{"compound": "NiPtCu6", "space_group": "Fm-3m", "method": "PET-OMat-S (machine-learned potential)", "lowest zone-center optical phonon frequency (negative if imaginary) [1/cm]": 89.39}
{"compound": "B31 NiSi", "method": "r²SCAN", "lowest zone-center optical phonon frequency (negative if imaginary) [1/cm]": 158.9}
{"compound": "HfN2Nb", "space_group": "P-6m2", "method": "MACE-MPA-0 (machine-learned potential)", "lowest zone-center optical phonon frequency (negative if imaginary) [1/cm]": 150.5}
{"compound": "zinc-blende AsIn", "system": "+3% biaxial strain in the (110) plane", "method": "r2SCAN+D4", "lowest zone-center optical phonon frequency (negative if imaginary) [1/cm]": 197.0}
{"compound": "ordered In0.5Ga0.5S", "space_group": "P-6m2", "system": "-1.5% uniaxial strain along [0001]", "method": "PBE+D3(BJ)", "lowest zone-center optical phonon frequency (negative if imaginary) [1/cm]": 27.95}
{"compound": "hexagonal-diamond Ge", "space_group": "P6_3/mmc", "method": "r²SCAN", "lowest zone-center optical phonon frequency (negative if imaginary) [1/cm]": 54.99}
{"compound": "Ca2H3O6P", "space_group": "P-62m", "method": "SevenNet-0 (machine-learned potential)", "lowest zone-center optical phonon frequency (negative if imaginary) [1/cm]": 98.45}
{"compound": "cubic perovskite CdCsF3", "system": "+2% biaxial strain in the (001) plane, other dimensions held", "method": "GGA-PBEsol", "lowest zone-center optical phonon frequency (negative if imaginary) [1/cm]": 69.52}
{"compound": "AsF5", "space_group": "I4/m", "system": "at 0.5 GPa", "method": "PBE+D3(BJ)", "lowest zone-center optical phonon frequency (negative if imaginary) [1/cm]": -105.6, "relative permittivity εr (electronic contribution, averaged over directions)": 2.207, "long-wavelength index of refraction (isotropic average)": 1.486, "optical birefringence (extraordinary minus ordinary)": 0.090}
{"compound": "BiAl3O6", "space_group": "Pm", "method": "MACE-MPA-0 (machine-learned potential)", "lowest zone-center optical phonon frequency (negative if imaginary) [1/cm]": 44.75}
{"compound": "FePd2PtNi4", "space_group": "P4mm", "method": "EAM (force field)", "lowest zone-center optical phonon frequency (negative if imaginary) [1/cm]": 105.9}
{"compound": "ordered GaTe0.25Se0.75", "space_group": "P3m1", "system": "+2.4% uniaxial strain along [11-20], other dimensions held", "method": "SevenNet-l3i5+D3(BJ) (machine-learned potential)", "lowest zone-center optical phonon frequency (negative if imaginary) [1/cm]": 14.52}
{"compound": "C2HfSi", "space_group": "P3m1", "method": "PET-OMat-S (machine-learned potential)", "lowest zone-center optical phonon frequency (negative if imaginary) [1/cm]": 25.56}
{"compound": "MoSTe", "space_group": "R3m", "system": "+1% uniaxial strain along [1-100]", "method": "PET-OMat-S+D3(BJ) (machine-learned potential)", "lowest zone-center optical phonon frequency (negative if imaginary) [1/cm]": 160.7}
{"compound": "Ca2O6PbSn", "space_group": "C2/m", "method": "MACE-MPA-0 (machine-learned potential)", "lowest zone-center optical phonon frequency (negative if imaginary) [1/cm]": -59.93}
{"compound": "H4KN2Tl", "space_group": "Pm", "method": "PET-OMat-S (machine-learned potential)", "lowest zone-center optical phonon frequency (negative if imaginary) [1/cm]": -189.1}
{"compound": "3R-S2W", "system": "at 1 GPa", "method": "PBE+D3(BJ)", "lowest zone-center optical phonon frequency (negative if imaginary) [1/cm]": 298.7}
{"compound": "ordered Cd0.625Zn0.375Se", "space_group": "Cm", "method": "MACE-MPA-0+D3(BJ) (machine-learned potential)", "lowest zone-center optical phonon frequency (negative if imaginary) [1/cm]": 24.74}
{"compound": "Hf2NbSi4Ti", "space_group": "Pmmm", "method": "PET-OMat-S (machine-learned potential)", "lowest zone-center optical phonon frequency (negative if imaginary) [1/cm]": -30.96}
{"compound": "BiCl3", "space_group": "Pm-3m", "method": "GGA-PBEsol", "lowest zone-center optical phonon frequency (negative if imaginary) [1/cm]": -27.40, "optical birefringence (extraordinary minus ordinary)": 0.000}
{"compound": "SnWO5", "space_group": "Pm", "method": "PET-OMAD-S+D3(BJ) (machine-learned potential)", "lowest zone-center optical phonon frequency (negative if imaginary) [1/cm]": -90.19}
{"compound": "CInTi2", "space_group": "P6_3/mmc", "system": "at 6 GPa", "method": "CHGNet 0.3.0 (machine-learned potential)", "lowest zone-center optical phonon frequency (negative if imaginary) [1/cm]": 49.92}
{"compound": "GeInMg", "space_group": "F-43m", "method": "LDA", "lowest zone-center optical phonon frequency (negative if imaginary) [1/cm]": 129.7}
{"compound": "SiTi", "space_group": "Cmmm", "system": "+2.25% biaxial strain in the (001) plane, other dimensions held", "method": "GGA-PBE", "lowest zone-center optical phonon frequency (negative if imaginary) [1/cm]": 108.1}
{"compound": "Cd2SSe", "space_group": "R-3m", "method": "GGA-PBE", "lowest zone-center optical phonon frequency (negative if imaginary) [1/cm]": -77.66}
{"compound": "cinnabar-type HgSe", "system": "+4.5% biaxial strain in the (10-10) plane, other dimensions held", "method": "GGA-PBEsol", "lowest zone-center optical phonon frequency (negative if imaginary) [1/cm]": 19.05}
{"compound": "ZrMoS4", "space_group": "P-6m2", "system": "-1.6% biaxial strain in the (0001) plane", "method": "PBE+D3(BJ)", "lowest zone-center optical phonon frequency (negative if imaginary) [1/cm]": 26.32}
{"compound": "Al4NiRhRu2", "space_group": "R-3m", "method": "PET-OMat-S (machine-learned potential)", "lowest zone-center optical phonon frequency (negative if imaginary) [1/cm]": 147.5}
{"compound": "ordered CuGa0.5Al0.5O2", "space_group": "P-3m1", "system": "+1.2% biaxial strain in the (0001) plane", "method": "GGA-PBEsol", "lowest zone-center optical phonon frequency (negative if imaginary) [1/cm]": 60.54, "relative permittivity εr (electronic contribution, averaged over directions)": 5.714}
{"compound": "NiAs-type CrSb", "method": "GGA-PBE", "lowest zone-center optical phonon frequency (negative if imaginary) [1/cm]": 127.5}
{"compound": "PtCuAl", "space_group": "P3m1", "system": "at 9 GPa", "method": "EAM (force field)", "remark": "doubtful: it relaxed to a cell whose proportions differ from the given one's by over 8%", "lowest zone-center optical phonon frequency (negative if imaginary) [1/cm]": 82.53}
{"compound": "Al3AsPSb", "space_group": "P3m1", "system": "-2% uniaxial strain along [11-20]", "method": "GGA-PBE", "lowest zone-center optical phonon frequency (negative if imaginary) [1/cm]": 53.22}